First-principles data

- amorphous In-Ga-Zn oxide (In:Ga:Zn = 1:2:1), In atom (neighbours O at 2.10, 2.12, 2.14, 2.22, 2.24 and 2.32 Å; nearest metal In at 3.07 Å; 2.73 Å from the defect) at interstitial H (charge +1; as a hydroxyl; nearest metals Zn at 2.4 Å, Ga at 2.4 Å, In at 2.6 Å, In at 2.6 Å and In at 2.7 Å): HSE06 ΔSCF on r²SCAN geometries (remark: not checked against measurements; a learned potential made the glass; without the cell's charged background, about 0.2 eV higher per unit of positive charge) core-level In 3d binding-energy shift (relative to its element's mean in the defect-free film) 0.16 eV
- amorphous multicomponent oxide with In, Ga and Zn cations in a mole ratio of 3:2:1, In atom (neighbours O at 2.11, 2.16, 2.17, 2.23, 2.39 and 2.41 Å; nearest metal Ga at 3.06 Å; 3.08 Å from the defect) at interstitial H (charge +1; as a hydroxyl; nearest metals Ga at 2.5 Å, In at 2.6 Å, In at 2.8 Å, In at 3.1 Å and In at 3.3 Å): LAK ΔSCF on r²SCAN geometries (remark: not checked against measurements; a learned potential made the glass; without the cell's charged background, about 0.2 eV higher per unit of positive charge) core-level In 3d binding-energy shift (relative to its element's mean in the defect-free film) 0.67 eV
- amorphous InGaO_x (In/Ga = 1/1), metal with a share of the trapped electrons at an O vacancy holding one H (charge -1; with two electrons trapped on metals): r²SCAN ΔSCF (remark: not checked against measurements; a learned potential made the glass; without the cell's charged background, about 0.2 eV higher per unit of positive charge; some sites may ionize in a larger cell; some sites aren't minima in HSE06; some sites include a lasting rearrangement of the glass; most sites are probably less stable than at charge +1) core-level In 3d binding-energy shift (relative to its element's mean in the defect-free film, lowest of 36 sites where that is In) -1.08 eV, core-level In 3d binding-energy shift (relative to its element's mean in the defect-free film, highest of 36 sites where that is In) 0.20 eV, core-level In 3d binding-energy shift (relative to its element's mean in the defect-free film, mean over the 3 sites where it's bonded to 2 O) -0.66 eV, core-level In 3d binding-energy shift (relative to its element's mean in the defect-free film, mean over the 9 sites where it's bonded to 3 O) -0.29 eV, core-level In 3d binding-energy shift (relative to its element's mean in the defect-free film, mean over the 13 sites where it's bonded to 4 O) -0.52 eV, core-level In 3d binding-energy shift (relative to its element's mean in the defect-free film, mean over the 8 sites where it's bonded to 5 O) -0.52 eV
- amorphous InZnO_x (In/Zn = 2/1), In atom (neighbours O at 2.06, 2.12, 2.20 and 2.21 Å; H at 1.79 Å; nearest metal Zn at 3.25 Å; 1.79 Å from the defect) at an O vacancy holding one H (charge +1; as H on metal; the missing O was bonded to 4 In; nearest metals In at 2.1 Å, In at 2.2 Å, In at 2.4 Å, In at 2.8 Å and Zn at 3.7 Å): LAK ΔSCF on r²SCAN geometries (remark: not checked against measurements; a learned potential made the glass; the structure isn't a minimum in HSE06; without the cell's charged background, about 0.2 eV higher per unit of positive charge) core-level In 3d binding-energy shift (relative to its element's mean in the defect-free film) 0.22 eV
- amorphous InZnO_x (In/Zn = 5/1), In atom (neighbours O at 2.11, 2.16, 2.19 and 2.24 Å; H at 1.78 Å; nearest metal In at 3.17 Å; 1.78 Å from the defect) at an O vacancy holding two H (charge +2; as one H on metal and a hydroxyl; the missing O was bonded to 3 In; nearest metals In at 2.0 Å, In at 2.3 Å, In at 2.7 Å, Zn at 2.8 Å and In at 3.5 Å): r²SCAN ΔSCF (remark: not checked against measurements; a learned potential made the glass; without the cell's charged background, about 0.2 eV higher per unit of positive charge) core-level In 3d binding-energy shift (relative to its element's mean in the defect-free film) 0.34 eV
- amorphous multicomponent oxide with In, Ga and Zn cations in a mole ratio of 2:1:3, In atom (with a share of the trapped electrons; neighbours O at 2.06, 2.18 and 2.19 Å; nearest metal In at 2.74 Å; 4.54 Å from the defect) at interstitial H (charge -1; as a hydroxyl; nearest metals Zn at 2.4 Å, Zn at 2.5 Å, Ga at 2.5 Å, In at 2.8 Å and Ga at 3.0 Å): LAK ΔSCF on r²SCAN geometries (remark: not checked against measurements; a learned potential made the glass; metals trap two of the electrons, and in HSE06 such forms are almost never as stable as charge +1; includes a lasting rearrangement of the glass; without the cell's charged background, about 0.2 eV higher per unit of positive charge) core-level In 3d binding-energy shift (relative to its element's mean in the defect-free film) -0.07 eV
- amorphous In-Ga-Zn oxide (In:Ga:Zn = 2:1:1), metal atom (of those within 4 Å) whose 1s level changes most at interstitial H (charge +1): HSE06 ΔSCF on r²SCAN geometries (remark: not checked against measurements; a learned potential made the glass; without the cell's charged background, about 0.2 eV higher per unit of positive charge; some sites include a lasting rearrangement of the glass) core-level In 3d binding-energy shift (relative to its element's mean in the defect-free film, mean over the 11 sites where it's bonded to 5 O) 0.25 eV
- CuAu-I ordered In₀.₅Ga₀.₅As in P4̄m2, Be substituting for Ga, In and Ga in alternate (001) planes (the real alloy is mostly random), charge -1, atom: In with 4 As at 2.61 to 2.64 Å, 4.1 Å from the defect: HSE06 ΔSCF on r²SCAN geometries (remark: such values missed their lab check, which had only other elements; one k-point can split like atoms by about 0.3 eV) core-level In 3d binding-energy shift (relative to the perfect crystal) -0.25 eV
- amorphous multicomponent oxide with In, Ga and Zn cations in a mole ratio of 2:3:1, In atom (with a share of the trapped electrons; neighbours O at 2.08, 2.16, 2.16 and 2.51 Å; nearest metal Ga at 2.71 Å; 1.9 Å from the defect) at an O vacancy (charge 0; the missing O was bonded to 2 In and 2 Ga; nearest metals In at 1.9 Å, Ga at 1.9 Å, Ga at 2.4 Å, In at 2.4 Å and In at 3.6 Å): r²SCAN ΔSCF (remark: not checked against measurements; a learned potential made the glass) core-level In 3d binding-energy shift (relative to its element's mean in the defect-free film) -0.64 eV
- amorphous multicomponent oxide with In, Ga and Zn cations in a mole ratio of 3:1:2, In atom (with a share of the trapped electrons; neighbours O at 2.08, 2.09, 2.14 and 2.14 Å; H at 1.98 Å; nearest metal Zn at 3.11 Å; 1.98 Å from the defect) at an O vacancy with one H 3.3 Å away (charge -1; as H on metal; the missing O was bonded to 3 In and 1 Zn; the metals nearest to the vacant site are In at 1.7 Å, In at 2.1 Å, In at 2.5 Å, In at 2.7 Å and Zn at 3.7 Å): HSE06 ΔSCF on r²SCAN geometries (remark: not checked against measurements; a learned potential made the glass; it may ionize in a larger cell; metals trap two of the electrons, and in HSE06 such forms are almost never as stable as charge +1; without the cell's charged background, about 0.2 eV higher per unit of positive charge) core-level In 3d binding-energy shift (relative to its element's mean in the defect-free film) -0.46 eV
- amorphous In-Ga-Zn oxide (In:Ga:Zn = 1:1:4), In atom (neighbours O at 2.06, 2.08, 2.16, 2.22 and 2.27 Å; nearest metal Zn at 2.98 Å), defect-free, quenched sample 6: HSE06 ΔSCF on r²SCAN geometries (remark: not checked against measurements; a learned potential made the glass) core-level In 3d binding-energy shift (relative to its element's mean in the defect-free film) -0.07 eV
- amorphous InGaO_x (In/Ga = 2/1), In atom (neighbours O at 2.01, 2.09, 2.10, 2.17 and 2.63 Å; nearest metal Ga at 3.07 Å), defect-free, quenched sample 8: r²SCAN ΔSCF (remark: not checked against measurements; a learned potential made the glass) core-level In 3d binding-energy shift (relative to its element's mean in the defect-free film) 0.59 eV
- amorphous In-Zn oxide (In:Zn = 1:1), In atom (neighbours O at 2.12, 2.17, 2.19, 2.20, 2.22 and 2.36 Å; nearest metal Zn at 3.02 Å), defect-free, quenched sample 6: r²SCAN ΔSCF (remark: not checked against measurements; a learned potential made the glass) core-level In 3d binding-energy shift (relative to its element's mean in the defect-free film) -0.07 eV
- a-SiO₂-coated a-InGaZnO₄, In atom (bonded to 6 O at 2.03 to 2.27 Å; bonded to the added O; 4.6 Å into the amorphous InGaZnO4 from the interface) at interstitial O (charge -2; 3.6 Å into the amorphous InGaZnO4 from the interface) in a stack: r²SCAN ΔSCF on HSE06 geometries (remark: atoms' shifts narrowly missed their lab check; one small model of the interface; includes a wider rearrangement of the stack) core-level In 3d binding-energy shift (relative to the same atom without the defect) -0.89 eV
- low-density a-InGaZnO₄ (ρ = 4.75 g/cm³), In atom (neighbours O at 2.09, 2.09, 2.25 and 2.34 Å; H at 1.74 Å; nearest metal Zn at 3.03 Å; 1.74 Å from the defect) at two interstitial H from a split H2 (charge 0; as one H on metal and a hydroxyl; the metals nearest to either H are In at 1.7 Å, Zn at 2.4 Å, Zn at 2.4 Å, In at 2.8 Å and Zn at 3.4 Å): r²SCAN ΔSCF (remark: not checked against measurements; a learned potential made the glass; the structure isn't a minimum in HSE06) core-level In 3d binding-energy shift (relative to its element's mean in the defect-free film) -0.02 eV
- amorphous In-Ga-Zn oxide (In:Ga:Zn = 2:1:2), In atom (with a share of the trapped electrons; neighbours O at 2.19, 2.22, 2.40 and 2.44 Å; nearest metal Zn at 2.94 Å; 1.94 Å from the defect) at an O vacancy with one H 2.2 Å away (charge -1; as H on metal; the missing O was bonded to 1 In and 3 Zn; the metals nearest to the vacant site are Zn at 1.5 Å, In at 1.9 Å, Zn at 2.4 Å, Zn at 2.5 Å and Zn at 3.7 Å): r²SCAN ΔSCF (remark: not checked against measurements; a learned potential made the glass; metals trap two of the electrons, and in HSE06 such forms are almost never as stable as charge +1; without the cell's charged background, about 0.2 eV higher per unit of positive charge) core-level In 3d binding-energy shift (relative to its element's mean in the defect-free film) -0.17 eV
- amorphous In-Ga oxide (In:Ga = 3:1), In atom (neighbours O at 2.05, 2.06, 2.11 and 2.23 Å; H at 2.10 Å; nearest metal In at 3.30 Å; 2.1 Å from the defect) at an O vacancy holding two H (charge +2; as one H on metal and a hydroxyl; the missing O was bonded to 4 In; nearest metals In at 2.2 Å, In at 2.2 Å, In at 2.2 Å, In at 2.7 Å and In at 3.8 Å): HSE06 ΔSCF on r²SCAN geometries (remark: not checked against measurements; a learned potential made the glass; without the cell's charged background, about 0.2 eV higher per unit of positive charge) core-level In 3d binding-energy shift (relative to its element's mean in the defect-free film) 0.62 eV
- amorphous multicomponent oxide with In, Ga and Zn cations in a mole ratio of 10:1:1, In atom (with a share of the trapped electrons; neighbours O at 2.07, 2.13 and 2.13 Å; H at 2.34 Å; nearest metal In at 2.97 Å; 1.66 Å from the defect) at an O vacancy with one H 3.6 Å away (charge -1; as H on metal; the missing O was bonded to 3 In and 1 Zn; the metals nearest to the vacant site are In at 1.7 Å, In at 2.0 Å, In at 2.3 Å, In at 3.5 Å and In at 3.9 Å): HSE06 ΔSCF on r²SCAN geometries (remark: not checked against measurements; a learned potential made the glass; it may ionize in a larger cell; metals trap two of the electrons, and in HSE06 such forms are almost never as stable as charge +1; without the cell's charged background, about 0.2 eV higher per unit of positive charge) core-level In 3d binding-energy shift (relative to its element's mean in the defect-free film) -0.31 eV
- β-Ga2O3 in C2/m, In on Ga's site next to Sn on Ga's site, charge +1, on the Ga site with 6 O at 1.94 to 2.07 Å, atom: In with 6 O at 2.06 to 2.23 Å, part of the defect: PBEsol ΔSCF on r²SCAN geometries (remark: such values missed their lab check, which had only other elements) core-level In 3d binding-energy shift (relative to In on Ga's site at charge 0) 0.45 eV
- glassy In₂O₃, In atom (neighbours O at 2.05, 2.06, 2.19 and 2.48 Å; H at 1.82 Å; nearest metal In at 3.14 Å; 1.82 Å from the defect) at an O vacancy holding two H (charge +2; as one H on metal and a hydroxyl; the missing O was bonded to 4 In; nearest metals In at 2.0 Å, In at 2.3 Å, In at 2.4 Å, In at 2.9 Å and In at 4.0 Å): HSE06 ΔSCF on r²SCAN geometries (remark: not checked against measurements; a learned potential made the glass; without the cell's charged background, about 0.2 eV higher per unit of positive charge) core-level In 3d binding-energy shift (relative to its element's mean in the defect-free film) 0.71 eV
- amorphous InGaO_x (In/Ga = 1/2), In atom (with a share of the trapped electrons; neighbours O at 2.14, 2.20, 2.28, 2.34, 2.53 and 2.62 Å; nearest metal In at 2.69 Å; 2.66 Å from the defect) at interstitial H (charge -1; as a hydroxyl; nearest metals Ga at 2.4 Å, Ga at 2.6 Å, In at 2.7 Å, Ga at 2.9 Å and In at 2.9 Å): LAK ΔSCF on r²SCAN geometries (remark: not checked against measurements; a learned potential made the glass; metals trap two of the electrons, and in HSE06 such forms are almost never as stable as charge +1; includes a lasting rearrangement of the glass; without the cell's charged background, about 0.2 eV higher per unit of positive charge) core-level In 3d binding-energy shift (relative to its element's mean in the defect-free film) -0.23 eV
- amorphous In-Ga-Zn oxide (In:Ga:Zn = 5:1:6), In atom (neighbours O at 2.05, 2.11, 2.12, 2.22 and 2.26 Å; nearest metal Zn at 3.01 Å; 2.66 Å from the defect) at interstitial H (charge +1; as a hydroxyl; nearest metals Ga at 2.6 Å, In at 2.7 Å, In at 2.8 Å, In at 2.9 Å and Zn at 3.3 Å): LAK ΔSCF on r²SCAN geometries (remark: not checked against measurements; a learned potential made the glass; without the cell's charged background, about 0.2 eV higher per unit of positive charge) core-level In 3d binding-energy shift (relative to its element's mean in the defect-free film) 0.54 eV
- amorphous multicomponent oxide with In, Ga and Zn cations in a mole ratio of 3:1:1, In atom (with a share of the trapped electrons; neighbours O at 2.16, 2.17 and 2.22 Å; nearest metal In at 3.04 Å; 2.89 Å from the defect) at interstitial H (charge -1; as a hydroxyl; nearest metals Ga at 2.4 Å, Zn at 2.5 Å, In at 2.6 Å, In at 2.8 Å and In at 2.9 Å): LAK ΔSCF on r²SCAN geometries (remark: not checked against measurements; a learned potential made the glass; it may ionize in a larger cell; metals trap two of the electrons, and in HSE06 such forms are almost never as stable as charge +1; includes a lasting rearrangement of the glass; without the cell's charged background, about 0.2 eV higher per unit of positive charge) core-level In 3d binding-energy shift (relative to its element's mean in the defect-free film) -0.40 eV
- amorphous InGaO_x (In/Ga = 1/5), In atom (with a share of the trapped electrons; neighbours O at 2.14, 2.20 and 2.22 Å; nearest metal Ga at 2.70 Å; 2.21 Å from the defect) at an O vacancy holding one H (charge -1; as H on metal; the missing O was bonded to 1 In and 2 Ga; nearest metals Ga at 1.6 Å, Ga at 2.0 Å, In at 2.2 Å, Ga at 3.3 Å and Ga at 3.3 Å): LAK ΔSCF on r²SCAN geometries (remark: not checked against measurements; a learned potential made the glass; metals trap two of the electrons, and in HSE06 such forms are almost never as stable as charge +1; without the cell's charged background, about 0.2 eV higher per unit of positive charge) core-level In 3d binding-energy shift (relative to its element's mean in the defect-free film) -0.39 eV
- bixbyite In₂O₃(001) capped with amorphous Al₂O₃, In atom (bonded to 5 O at 2.06 to 2.22 Å and 1 Cl at 2.45 Å; bonded to the added Cl; 4.0 Å into the bixbyite In2O3 from the interface) at an O vacancy with added Cl (charge +1; 2.5 Å into the bixbyite In2O3 from the interface) in a stack: r²SCAN ΔSCF on HSE06 geometries (remark: atoms' shifts narrowly missed their lab check; one small model of the interface; includes a wider rearrangement of the stack) core-level In 3d binding-energy shift (relative to the same atom without the defect) 0.50 eV